First-principles data

Q: What does PET-OMat-S (machine-learned potential) give for TiIrP in P-62m?
A: The bulk elastic modulus is 215 GPa.

Q: What does DFT (PBEsol) give for the (110) facet of Ag$_6$ZnSn$_2$ in Immm (t$_{film}$ = 5.7 Å) (remark: doubtful)?
A: The electronic density of states near the Fermi level (within about 0.2 eV) is 0.377 states/eV per atom.

Task: estimate the DFT-LDA result for Nb$_4$Ru$_5$Co in C2/m.
Answer: electronic density of states near the Fermi level (within about 0.4 eV) 0.700 states/eV per atom

Task: estimate the DFT (PBEsol) result for Ba2VSe4 in P21/m.
Answer: electronic density of states near the Fermi level (within about 0.4 eV) 0.415 states/eV per atom, DOS spin polarization near E$_F$ 91.89 % and largest atomic spin magnetic moment 0.966 Bohr magnetons